First-principles data

A surface Cu atom (bonded to 2 H and O, and to C of the adsorbate; 0.7 Å below the adsorbate-free surface's top heavy atom) beside reacted AlEt3 (split into C4H10Al (on Cu and O) and C2H5O (with O from the slab, with no bond to the surface)) on bare Cu2O(111) (coverage 0.81 per nm²) was studied in HSE06 ΔSCF on r2SCAN+rVV10 geometries (remark: its lab check passed, but had no case like this; another termination may be more stable; the surface is metastable, as it has a lower form; other products may be lower; less sure for a transition metal in a compound), where its core-level Cu 2p3/2 binding-energy shift (relative to the substrate's own line) equals 0.71 eV.